Compound; Space group; System; Functional; Remark; Result
monoclinic Sn3TiO5; C2/c; -; r2SCAN+rVV10; -; magnetic moment per atom 0.00 μB/atom
tetragonal Fe3Sr2As2O2; I4/mmm; -; r2SCAN; -; "crystal density 5.71 g/cm3; cohesive energy 4.61 eV/atom"
rhombohedral Ir4Mn3; R3; -; r2SCAN; -; "shear modulus of elasticity 127 GPa; Young's modulus 318 GPa"
rhombohedral MgCaO2; R-3m; -; r2SCAN; -; heat of formation -3.00 eV/atom
trigonal Mo3GaN5; P31m; -; r2SCAN; -; heat of formation -0.45 eV/atom
CaHf2O5; P21/c; (101) surface; r2SCAN; -; surface formation energy 1.42 J/m²
cubic TiAl2S4; Fd-3m; -; r2SCAN+rVV10; -; "max. atomic moment 1.31 Bohr magnetons; magnetic polarization J 0.00 T; magnitude of the spin polarisation P at the Fermi energy 0.00 %; energetic preference for ferromagnetism over the lowest-lying alternative ordering -6 meV per magnetic atom"
monoclinic ordered BiSb1.5P1.5; C2/c; -; r2SCAN+rVV10; -; "crystal density 6.40 g/cm3; energy relative to the most stable decomposition products 34 meV atom⁻¹; cohesive energy 2.99 eV/atom; total density of states (TDOS) at EF 0.05 per eV per atom"
trigonal Zn3Mn2Sb4; P-3m1; -; r2SCAN+rVV10; -; magnetic moment per atom 0.92 μB/atom
orthorhombic Ni3Sr6O11; Immm; -; r2SCAN; -; εp of occupied O states -2.06 eV
monoclinic As4Te4(10-1) surface; P21/c; -; r2SCAN+rVV10; -; surface formation energy 0.21 J/m²
orthorhombic Ti2Mn3ZnO8; Imm2; -; r2SCAN+U; -; average volume per atom 11.4 Å³ per atom
triclinic ReInS3; P-1; -; r2SCAN+rVV10; -; heat of formation -0.67 eV/atom
hexagonal CoMo2As3; P63/mmc; -; r2SCAN+rVV10; -; average volume per atom 15.2 Å³ per atom
tetragonal SiI4; I-42m; -; HSE06; -; computed E_gap 3.53 eV
monoclinic Fe8O15H6; C2; couplings: orders-hse06, transition: Néel, kelvin: 300; HSE06 fit to orders, Monte Carlo; classical, and 746 K with the quantum factor; Néel temperature from HSE06 energy mapping 533 K
monoclinic PtNi3Si4; P21/m; -; r2SCAN+DMFT at 600 K with a fixed double counting; -; proportion of states on the magnetic ions at the poorer edge of the DMFT band gap, defined as 0 if the gap is absent or set by a broad band 0.00 %
cubic Mn3CuLiSe4; P-43m; -; HSE06; -; computed minimum vertical gap between the valence and conduction bands 3.08 eV
orthorhombic NiFeSbAs; Pmn21; -; r2SCAN; -; K0 110 GPa
ZnSc2CrO6; R3; -; r2SCAN+U; -; average volume per atom 10.7 Å³ per atom
triclinic Ac2NI3; P-1; -; HSE06; -; computed minimum vertical gap between the valence and conduction bands 3.87 eV
monoclinic CuPt4Sb3; C2/m; -; r2SCAN+rVV10; -; average volume per atom 18.8 Å³ per atom
orthorhombic Ga2SiS5; Cmc21; -; r2SCAN+rVV10; -; "crystal density 3.19 g/cm3; energy relative to the most stable decomposition products 14 meV atom⁻¹; cohesive energy 4.06 eV/atom"
rhombohedral Ti2ZrC; R-3m; -; r2SCAN; -; magnetic moment per atom 0.00 μB/atom